Compound; System; Theory; Remark; Result
F-43m BeTe(110) covered by Pnnm CaCl2(100); -; r2SCAN+rVV10; -; "work of separation 0.48 J m⁻²; shortest distance across the interface 2.00 Å; interface dipole potential step ΔV 0.23 eV"
Pnma LaYO3(100) covered by P6222 NbGe2(10-10); -; r2SCAN+rVV10; this method failed a lab check: work of separation; work of separation 1.64 J m⁻²
P-6m2 WN(10-10) covered by I4/mmm Pt2Si(101); -; r2SCAN+rVV10; -; "work of separation 1.31 J m⁻²; shortest distance across the interface 2.15 Å; Φ(Pt2Si) − Φ(WN) -0.11 eV"
F-43m CdTe(110)/F-43m InSb(110) heterointerface; -; r2SCAN+rVV10 with HSE06 band edges; this method missed its lab check; conduction band offset ΔE_c (positive if lower in InSb) 0.47 eV
interfacial H interstitial, TiN(111) on Si(111); 1.95×10¹⁴ atoms/cm²; DFT (r2SCAN); "another sort of site lies lower; an idealized interface; this method failed its lab check"; "barrier height for electrons (Φ_B,n) 0.21 eV; Schottky barrier height for holes 0.57 eV"
F-43m AlSb(100)/F-43m CdSe(100) heterointerface, fit 3; -; r2SCAN+rVV10 with dielectric-dependent hybrid r2SCAN band edges; this method missed its lab check; conduction band offset ΔE_c (positive if lower in CdSe) 0.94 eV
Ti3SiC2 contact on GaN(000-1); -; DFT (r2SCAN); -; interfacial energy σ -1.78 J m⁻²
Pca21 HfO2(110) covered by R-3m RbDyO2(10-14); -; r2SCAN+rVV10; -; "work of separation 1.77 J m⁻²; shortest distance across the interface 2.02 Å; interface dipole potential step ΔV -2.15 eV"
Bi(0001) on a Li2SiO3(100) substrate; -; r2SCAN+rVV10 with HSE06 band edges; -; φ_Bn 4.07 eV
Pna21 MgGeN2(100) on C2/m HgCdO2(100); -; r2SCAN+rVV10 with HSE06 band edges; -; "valence band offset ΔE_v (positive if lower in HgCdO2) 0.39 eV; conduction band offset ΔE_c (positive if lower in HgCdO2) 2.70 eV"
I4/mmm Na4OI2(001)/Amm2 La4O4Se3(110) heterointerface; -; r2SCAN+rVV10 with HSE06 band edges; -; "valence band offset ΔE_v (positive if lower in La4O4Se3) -0.94 eV; conduction band offset ΔE_c (positive if lower in La4O4Se3) 0.55 eV"
amorphous Hf0.6In0.4O1.8 on GaN; -; DFT (r2SCAN); a learned potential made the glass; "density ρ of the insulating film 8.057 g cm⁻³; ε_∞ of the gate dielectric 4.084"
P4/nmm LaOF(100) on Pca21 HfO2(110); -; r2SCAN+rVV10 with HSE06 band edges; -; "valence band offset ΔE_v (positive if lower in HfO2) -0.20 eV; conduction band offset ΔE_c (positive if lower in HfO2) 0.15 eV"
F-43m SiGe(110)/Cmcm Gd3NbO7(100) heterointerface; -; r2SCAN+rVV10 with HSE06 band edges; 4f levels left out; "valence band offset ΔE_v (positive if lower in Gd3NbO7) 3.74 eV; conduction band offset ΔE_c (positive if lower in Gd3NbO7) 0.49 eV"
Cu3Au(111) on an IrO2(110) substrate; -; r2SCAN+rVV10; -; "work of separation 2.08 J m⁻²; adhesion energy W_ad (capped at twice the metal's surface energy) 2.08 J m⁻²; equilibrium contact angle 74 degrees; equilibrium interface separation d_eq 1.50 Å"
Pb(111) on CaMoO4(112) (scheelite structure); -; r2SCAN+rVV10; -; equilibrium interface separation d_eq 2.03 Å
Ir3Si/a-ZrO2; -; DFT (r2SCAN); "a learned potential made the glass; this method failed a lab check: effective work function on HfO₂"; effective metal work function 4.635 eV
NiAl(110) on a NiSi2(110) substrate; -; r2SCAN+rVV10; -; "work of separation 2.67 J m⁻²; adhesion energy W_ad (capped at twice the metal's surface energy) 2.67 J m⁻²; equilibrium contact angle 70 degrees; equilibrium interface separation d_eq 1.97 Å"
Si0.15625Ge0.78125Sn0.0625/Ge heterostructure on a (001) Ge substrate; -; HSE06 + spin-orbit coupling; -; "conduction band offset ΔE_c (positive if lower in Si0.15625Ge0.78125Sn0.0625) -0.035 eV; valence band offset ΔE_v (positive if lower in Ge) -0.025 eV; calculated band gap E_g of Si0.15625Ge0.78125Sn0.0625 0.776 eV; calculated band gap E_g of Ge 0.716 eV"
a-Ta0.7Al0.3O2.2–Si interface; -; r2SCAN with hybrid band edges; "a learned potential made the glass; this method failed its lab check"; "conduction band discontinuity (Ta0.7Al0.3O2.2 relative to Si) 0.531 eV; valence band discontinuity (barrier for holes) 4.439 eV"
Cu(111) on a ZnO(10−10) substrate; -; r2SCAN+rVV10; -; equilibrium interface separation d_eq 2.05 Å
Fm-3m Al(110)/Ia-3 Sc2O3(110) contact; -; r2SCAN+rVV10 with HSE06 band edges; this method failed a lab check: a barrier's change between two metals on one substrate; "φ_Bn 1.18 eV; φ_Bp 4.51 eV"
Cmcm BaZnOS(001)/P63/mmc SrAgP(0001) heterointerface; -; r2SCAN+rVV10 with HSE06 band edges; -; "valence band offset ΔE_v (positive if lower in SrAgP) -2.59 eV; conduction band offset ΔE_c (positive if lower in SrAgP) -0.15 eV"
VPt3 contact on diamond(001); -; DFT (r2SCAN); -; interfacial energy σ 4.15 J m⁻²
Fm-3m ZrN(100) covered by Fm-3m CaF2(110); -; r2SCAN+rVV10; "carriers leaked into the film; an idealized interface; this method failed its lab check"; "inverse interface capacitance (electronic response only) 3.5 m²/F; extra SiO₂-equivalent thickness with electronic screening only 1.2 Å"
AuGa2 contact on Si(110); -; r2SCAN with HSE06 band edges; this method failed its lab check; "φ_Bn 0.67 eV; φ_Bp 0.45 eV"
CaAg contact on 3C-SiC(001); -; r2SCAN with HSE06 band edges; this method failed its lab check; "φ_Bn 0.52 eV; φ_Bp 1.70 eV"
F-43m GaSb(100) covered by I4/mmm Ba4Sb2O(001); -; r2SCAN+rVV10; -; "work of separation 0.76 J m⁻²; shortest distance across the interface 2.65 Å; interface dipole potential step ΔV -1.34 eV"
RuAl on AlGaN2(0001); -; DFT (r2SCAN); -; interfacial energy σ 2.85 J m⁻²
Im-3m W(111) on Pnma SnS(100); -; r2SCAN+rVV10; this method failed a lab check: work of separation; work of separation 2.43 J m⁻²
P63/mmc Ta4AlC3(0001)/Cmce LaOS(110) contact; -; r2SCAN+rVV10 with HSE06 band edges; this method failed a lab check: a barrier's change between two metals on one substrate; "φ_Bn 2.54 eV; φ_Bp -0.02 eV"
TiB2 contact on ZnO(0001); -; r2SCAN with HSE06 band edges; this method failed its lab check; "φ_Bn -0.75 eV; φ_Bp 3.25 eV"